Simulation summary

1. SiBr3 adsorbed on C49 TiSi2(021) with Si termination (a < c < b setting): rev-vdW-DF2 (remark: some starts fell apart, so it may be short-lived) Bader charge on the adsorbate (net) -0.30 e, ΔΦ upon adsorption (1 adsorbate per 1.36 nm²) 0.04 eV, largest harmonic frequency of the adsorbed species 417 cm^-1
2. O2 adsorbed on bare α-Al2O3(0001), coverage 0.73 per nm², intact: r2SCAN+rVV10 Bader charge on the adsorbate (net, positive for electron loss) -0.04 e, adsorption-induced vacuum level shift -0.26 eV, unsigned net spin moment of the adsorbate by Hirshfeld population analysis 1.92 μB
3. Pt(111) with adsorbed PH2: rev-vdW-DF2 Bader charge on the adsorbate (net) 0.44 e, ΔΦ upon adsorption (1 adsorbate per 1.29 nm²) -0.49 eV, largest harmonic frequency of the adsorbed species 2334 cm^-1
4. SiF4 on unpassivated, bare Ni(111), undissociated, 1.20 molecules/nm²: r2SCAN+rVV10 Bader charge on the adsorbate (net, positive for electron loss) -0.07 e, change in work function on adsorption (ΔΦ) -0.16 eV, unsigned net spin moment of the adsorbate by Hirshfeld population analysis 0.00 μB
5. C2H4 adsorbed on bare cubic TaN(100), distorted, coverage 0.65 per nm², intact: r2SCAN+rVV10 (remark: the thin slab distorts; the surface is metastable, as it has a lower form) Bader charge on the adsorbate (net, positive for electron loss) -0.89 e, change in work function on adsorption (ΔΦ) 0.24 eV
6. β-Si3N4(0001) with 6.0 F and 6.0 NH per nm² and adsorbed H2, undissociated, 0.67 molecules/nm²: r2SCAN+rVV10 Bader charge on the adsorbate (net, positive for electron loss) 0.01 e, adsorption-induced vacuum level shift -0.01 eV
7. Sc(cyclo[CCHCHCHCH])Cp2 adsorbed on Al/Sc-terminated Al3Sc(111): rev-vdW-DF2 (remark: the surface itself rearranges) Bader charge on the adsorbate (net) -1.25 e, ΔΦ upon adsorption (1 adsorbate per 2.03 nm²) -0.58 eV, largest harmonic frequency of the adsorbed species 3144 cm^-1
8. Y(EtCp)3 adsorbed on α-cristobalite SiO2(101) with 4.9 single silanols per nm², coverage 0.61 per nm², intact: r2SCAN+rVV10 Bader charge on the adsorbate (net, positive for electron loss) 0.05 e, adsorption-induced vacuum level shift -0.14 eV
9. H2O on unpassivated, bare Ti(0001), undissociated, 0.84 molecules/nm²: r2SCAN+rVV10 (remark: the slab's magnetism is unchecked; the slab's magnetism is probably much exaggerated; at best metastable, as a reacted form is lower in r2SCAN+rVV10; some Bader basins are ill defined) Bader charge on the adsorbate (net, positive for electron loss) -0.05 e
10. TaCl5 on a Si0.5Ge0.5(100) slab with Si-bound OH and Ge-bound H on each dimer, on alternating sides of the row, undissociated, 0.82 molecules/nm²: r2SCAN+rVV10 (remark: one random arrangement of the alloy) Bader charge on the adsorbate (net, positive for electron loss) -0.11 e, adsorption-induced vacuum level shift 0.63 eV
11. O3 on p(2×2)-O/Ru(0001), 0.25 ML O in hcp hollows, undissociated, 0.99 molecules/nm²: r2SCAN+rVV10 (remark: a lower site may have been missed; at best metastable, as a reacted form is lower in r2SCAN+rVV10) Bader charge on the adsorbate (net, positive for electron loss) -0.92 e, change in work function on adsorption (ΔΦ) 0.34 eV
12. Si2H6(ads) on Cl-precovered Mo(110) with an Cl areal density of 5.3 × 10^14 cm⁻², surface cell area 1.12 nm²: rev-vdW-DF2 (remark: an adsorbate has partly split; it may split as it lands) Bader charge on the adsorbate (net) -0.69 e, ΔΦ_ads 0.10 eV, largest harmonic frequency of the adsorbed species 2124 cm^-1
13. iPr-amd adsorbed on Ni-terminated δ-Ni2Si(100) (axes b < a < c), iPr-amd: N,N'-diisopropylacetamidinate: rev-vdW-DF2 Bader charge on the adsorbate (net) -0.61 e, ΔΦ upon adsorption (1 adsorbate per 1.57 nm²) -1.02 eV, largest harmonic frequency of the adsorbed species 3065 cm^-1
14. Co(0001) with adsorbed CH2CN: rev-vdW-DF2 Bader charge on the adsorbate (net) -0.85 e, ΔΦ upon adsorption (1 adsorbate per 0.85 nm²) -0.36 eV, largest harmonic frequency of the adsorbed species 3076 cm^-1
15. WOF4 on unpassivated, bare Cu(111), undissociated, 1.14 molecules/nm²: r2SCAN+rVV10 Bader charge on the adsorbate (net, positive for electron loss) -0.21 e, change in work function on adsorption (ΔΦ) 0.22 eV
16. GeH4 adsorbed on TiN(111), with a full layer of O in the places of the next N, and H on one O in three, coverage 1.08 per nm², intact: r2SCAN+rVV10 (remark: an idealized termination) Bader charge on the adsorbate (net, positive for electron loss) 0.02 e, change in work function on adsorption (ΔΦ) 0.12 eV
17. Rh(111) with adsorbed Rh(C2H5)(CO)2: rev-vdW-DF2 Bader charge on the adsorbate (net) -0.27 e, ΔΦ upon adsorption (1 adsorbate per 1.01 nm²) -0.70 eV, largest harmonic frequency of the adsorbed species 3082 cm^-1
18. CH3CH2CHC adsorbed on Al-terminated RuAl(100): rev-vdW-DF2 Bader charge on the adsorbate (net) -1.47 e, ΔΦ upon adsorption (1 adsorbate per 1.07 nm²) -0.01 eV, largest harmonic frequency of the adsorbed species 3007 cm^-1
19. Ga(NMe2)3 adsorbed on bare β-Ga2O3(010), undissociated, 0.73 molecules/nm²: r2SCAN+rVV10 (remark: the surface is metastable, as it has a lower form; at best metastable, as a reacted form is lower in r2SCAN+rVV10) Bader charge on the adsorbate (net, positive for electron loss) 0.26 e, adsorption-induced vacuum level shift -1.25 eV
20. N2H4 on the hydroxylated (001) facet of anatase-phase TiO2 carrying 4.7 terminal OH groups per nm², undissociated, 0.78 molecules/nm²: r2SCAN+rVV10 (remark: the real surface's reconstruction is left out) Bader charge on the adsorbate (net, positive for electron loss) 0.18 e, adsorption-induced vacuum level shift -0.87 eV
21. atomic H adsorbed on fluorinated MgO(111), with 13.1 bridging F per nm², areal density of adsorbates: 1.09 nm⁻²: r2SCAN+rVV10 Bader charge on the adsorbate (net, positive for electron loss) 0.01 e, adsorption-induced vacuum level shift 0.01 eV, unsigned net spin moment of the adsorbate by Hirshfeld population analysis 0.93 μB
22. AsH3 adsorbed on a free monolayer of MoS2, coverage 0.72 per nm², intact: r2SCAN+rVV10 Bader charge on the adsorbate (net, positive for electron loss) 0.01 e, adsorption-induced vacuum level shift -0.05 eV
23. Si2H6 adsorbed on a bare NiAl(110) slab, undissociated, 1.08 molecules/nm²: r2SCAN+rVV10 (remark: partly dissociated, with a bond stretched by over 18%; some Bader basins are ill defined) Bader charge on the adsorbate (net, positive for electron loss) -0.11 e
24. Ni(acac) adsorbed on Ni/Si-terminated NiSi(010) (axes b < a < c), acac: acetylacetonate: rev-vdW-DF2 Bader charge on the adsorbate (net) -2.29 e, ΔΦ upon adsorption (1 adsorbate per 1.16 nm²) -0.48 eV, largest harmonic frequency of the adsorbed species 3036 cm^-1
25. HfCp2Me2 adsorbed on Si(100)-(2×1), with one Cl on each dimer atom, undissociated, 0.85 molecules/nm²: r2SCAN+rVV10 (remark: at best metastable, as a reacted form is lower in r2SCAN+rVV10) Bader charge on the adsorbate (net, positive for electron loss) 0.01 e, adsorption-induced vacuum level shift 0.05 eV
26. SiClF2/IrSi(011), Si-terminated, axes b < a < c: rev-vdW-DF2 (remark: some starts fell apart, so it may be short-lived) Bader charge on the adsorbate (net) 0.13 e, ΔΦ upon adsorption (1 adsorbate per 1.57 nm²) 0.14 eV, largest harmonic frequency of the adsorbed species 859 cm^-1
27. SiOC(CH3)(CHC(CH3)(O)) adsorbed on Si-terminated CoSi2(111): rev-vdW-DF2 Bader charge on the adsorbate (net) -0.16 e, ΔΦ upon adsorption (1 adsorbate per 1.12 nm²) -1.37 eV, largest harmonic frequency of the adsorbed species 3101 cm^-1
28. BN surface species on an MoSi2(112) slab (tetragonal, Si-terminated): rev-vdW-DF2 Bader charge on the adsorbate (net) -1.74 e, ΔΦ upon adsorption (1 adsorbate per 1.24 nm²) 0.19 eV, largest harmonic frequency of the adsorbed species 1162 cm^-1
29. ZrCl4 adsorbed on hydroxylated m-HfO2(-111), 2.3 terminal + 2.3 bridging OH nm⁻², undissociated, 0.76 molecules/nm²: r2SCAN+rVV10 (remark: at best metastable, as a reacted form is lower in r2SCAN+rVV10; a bond of the surface opens) Bader charge on the adsorbate (net, positive for electron loss) -0.18 e, adsorption-induced vacuum level shift 0.75 eV
30. CCCCC adsorbed on Al-terminated Al3Ti(110): rev-vdW-DF2 Bader charge on the adsorbate (net) -5.61 e, ΔΦ upon adsorption (1 adsorbate per 1.4 nm²) 0.05 eV, largest harmonic frequency of the adsorbed species 1275 cm^-1
31. CH3N adsorbed on Al-terminated γ-TiAl(110): rev-vdW-DF2 Bader charge on the adsorbate (net) -1.52 e, ΔΦ upon adsorption (1 adsorbate per 1.37 nm²) -0.25 eV, largest harmonic frequency of the adsorbed species 2949 cm^-1
32. CuCl adsorbed on Al-terminated θ-CuAl2(001) precovered with 15.7 Al per nm², 1.46 nm² cell: rev-vdW-DF2 (remark: the surface itself rearranges; an adsorbed state may be short-lived; it may split as it lands) Bader charge on the adsorbate (net) -1.93 e, ΔΦ_ads 0.09 eV, largest harmonic frequency of the adsorbed species 245 cm^-1